Calculations on a defect pair of a N atom occupying an O lattice site and H at an interstitial site (N_O–H_i) in cubic yttrium sesquioxide (charge -1, spin 1/2, about C1 symmetry, nucleus: Y with 6 O at 2.27 to 2.35 Å, 3.76 Å from the atom with the most spin) with DD-PBE0 on HSE06 geometries (remark: hardly checked against measurements for such a metal; this charge is never the stable one; the orbital term is left out, and may be large; the isotropic part lacks core polarization) yield an isotropic ⁸⁹Y hyperfine coupling a of -31.9 MHz and an axial ⁸⁹Y hyperfine coupling b (A∥ = a + 2b) of -1.60 MHz.